At the HSE12 level, MgZrIrCo [F-43m] shows a DOS within ~0.2 eV of E<sub>F</sub> of 0.054 states/eV per atom, a VRH shear modulus G of 109.2 GPa, a VRH-averaged elastic modulus E of 271.2 GPa, an elastic stiffness c11 of 296.5 GPa, an elastic stiffness c12 of 113.8 GPa and an elastic stiffness c44 of 123.1 GPa.

At the DFT (r2SCAN) level, Y2CdCu3 [P4mm] shows a calculated E<sub>g</sub> of 0.00 eV.

At the DFT-PBEsol level, kotulskite (PdTe) ((0001) in-plane biaxial strain of +0.5%) shows a minimum optical phonon frequency ω<sub>min</sub> at the Γ point (imaginary modes negative) of 71.83 cm-1.

At the DFT (r2SCAN) level, Bi<sub>2</sub>O<sub>2</sub>S [P-3m1] (remark: without LO-TO splitting) shows an ω<sub>max</sub>(Γ) of 389 cm-1.

According to PET-OMat-S (machine-learned potential), ordered Mg<sub>0.4</sub>Cd<sub>0.2</sub>Zn<sub>0.4</sub>S [R3m] has a bulk modulus of 59 GPa.

According to MS-PBEl, MnFeIn<sub>2</sub> [P4/mmm] has a DOS within ~0.4 eV of E<sub>F</sub> of 0.394 states/eV per atom, a near-E<sub>F</sub> spin polarization of -10.77 % and a largest on-site spin moment of 3.536 Bohr magnetons.

At the PET-OMAD-S (machine-learned potential) level, ordered Hf<sub>0.5</sub>Ti<sub>2.5</sub>MoGa<sub>2</sub> [C2/m] ((001) in-plane biaxial strain of +2.4%) shows a minimum optical phonon frequency ω<sub>min</sub> at the Γ point (imaginary modes negative) of 61.04 cm-1.

According to GW (G0W0@HSE06), YScIn<sub>2</sub>N<sub>4</sub> [Pmm2] (uniaxial strain ∥ [001]: -3%, transverse dimensions constant) has a calculated lowest direct bandgap of 3.046 eV.

At the TM level, HfFe<sub>4</sub>Pd [F-43m] (remark: doubtful: it includes the strain energy of another functional's geometry) shows an E<sub>f</sub> of -0.19 eV atom⁻¹.

Experimentally, Bi2Se3 (tetradymite, R-3m) has a band gap of 0.27 eV (298 K). At the hybrid DFT (HSE06) level, Bi<sub>2</sub>Se<sub>3</sub> [P2<sub>1</sub>/m] shows a calculated E<sub>g</sub> of 1.41 eV.

At the hybrid DFT (HSE06) level, BaMg2H6 [P4/mmm] shows a calculated lowest direct bandgap of 3.888 eV.

At the vdW-DF3-opt2 level, Pt<sub>2</sub>B [P6<sub>3</sub>/mmc] shows a DOS within ~0.2 eV of E<sub>F</sub> of 0.574 states/eV per atom.

At the hybrid DFT (HSE06) level, ZnIn<sub>2</sub>PbCl<sub>6</sub> [R3] shows a calculated lowest direct bandgap of 3.649 eV, a harmonic mean of the directional hole effective masses of 2.105 m0, an elastic stiffness c11 of 32.67 GPa, an elastic stiffness c12 of 28.40 GPa, an elastic stiffness c13 of 14.61 GPa and an elastic stiffness c33 of 16.47 GPa.

At the HISS level, RhTeS<sub>2</sub> [C2/m] ((001) in-plane biaxial strain of +2.4%) shows a calculated E<sub>g</sub> of 0.00 eV.

According to SevenNet-l3i5 (machine-learned potential), HfZr<sub>2</sub>VN<sub>4</sub> [Pmmm] has a minimum optical phonon frequency ω<sub>min</sub> at the Γ point (imaginary modes negative) of 82.86 cm-1.

At the DFT-PBEsol level, CoPt<sub>2</sub>Cu [Pmmm] shows a lattice constant a of 2.706 Å, a unit-cell parameter b of 3.586 Å, a c-axis lattice parameter of 5.410 Å, a ρ<sub>calc</sub> of 16.22 g/cm³ and a mean nearest-neighbour (NN) spacing of 2.618 Å.

At the DD-RSH-CAM level, MgHgSn2P4 [I-4] (-1.6% uniaxial strain along [001]) shows a calculated E<sub>g</sub> of 1.25 eV.

When Bi (R-3m) is measured, the smallest direct gap is 0.01 eV (0 K, L-point gap of a semimetal, indirect band overlap). According to HSE12s, alpha-Bi has a calculated E<sub>g</sub> of 0.00 eV.

According to DFT (r2SCAN), Ca<sub>3</sub>PF<sub>3</sub> [P2<sub>1</sub>/m] has a ρ<sub>calc</sub> of 2.396 g/cm³, a mean nearest-neighbour (NN) spacing of 2.300 Å, a lattice constant a of 7.316 Å, a unit-cell parameter b of 4.179 Å, a c-axis lattice parameter of 9.638 Å and an interaxial angle β in the conventional cell of 101.6 degrees.

According to DFT-PBEsol, ZnSnSbP [Cc] has a VRH shear modulus G of 31.40 GPa, a VRH-averaged elastic modulus E of 79.84 GPa, a highest Γ-point phonon frequency of the simulation cell of 330.7 cm-1, a ΔE<sub>mix</sub> vs. I-42d ZnSnP<sub>2</sub> and I-42d ZnSnSb<sub>2</sub> of 20.41 meV/atom, a VRH Poisson's ratio of 0.271 and an aggregate compressional wave velocity V<sub>P</sub> of 4.333 km s⁻¹.

According to PET-OMAD-S (machine-learned potential), ordered Ge<sub>0.25</sub>Si<sub>0.75</sub>O<sub>2</sub> [C2/m] has a VRH shear modulus G of 188.7 GPa, a VRH-averaged elastic modulus E of 458.7 GPa, a VRH Poisson's ratio of 0.215, an aggregate compressional wave velocity V<sub>P</sub> of 10.42 km s⁻¹, a polycrystalline shear wave velocity of 6.277 km s⁻¹ and a Debye temperature derived from elastic moduli of 1024 K.

At the vdW-DF-C09 level, TaNbMo [Imma] shows a DOS within ~0.2 eV of E<sub>F</sub> of 0.478 states/eV per atom.

In the lab, unstrained SrRuO3 (orthorhombic perovskite, Pnma) shows a saturation moment per atom of 0.28 μB. At the TASK level, SrRuO3 [I4/mcm] (-1% biaxial strain in the (110) plane) shows a net spin moment of 0.41 μB/atom.

According to hybrid DFT (HSE06), Rb<sub>2</sub>ZrClI<sub>3</sub>Br<sub>2</sub> [Cm] (+2% uniaxial deformation along [001]) has a calculated lowest direct bandgap of 2.990 eV.